Ga3NO3 (space group P6_3/m), +0.5% biaxial strain parallel to (0001); DFT-PBEsol; strain perpendicular to the (0001) plane: -0.329 %
MgZn2O3 (space group P3m1); DFT-PBEsol; cell volume per atom: 12 Å3/atom